Simulation summary

Within PBEsol+D3(BJ), Ba3SrGe2O8 (space group Amm2) is found to have a calculated direct gap Eg,dir of 2.670 eV. Within DFT-r2SCAN, C₂WZr₂ (space group P4/mbm, tetragonal) is found to have a DOS near EF (about ±0.2 eV) of 0.233 states/eV per atom. Within DFT (LDA), FeIrNiV (space group Pmmm, orthorhombic) (+1% (001) biaxial strain, out-of-plane dimension fixed) (remark: doubtful) is found to have a net magnetization of 0.40 Bohr magnetons per atom. Within DFT-PBEsol, CrO₆Re (space group P4/mmm, tetragonal) is found to have a volume of 12.5 A^3/atom.